{"formula": "thallium barium platinum oxide (Tl2BaPtO4)", "sg": "I-4m2", "xc": "HSE03", "remark": "without LO-TO splitting", "highest zone-center phonon [cm⁻¹]": 653}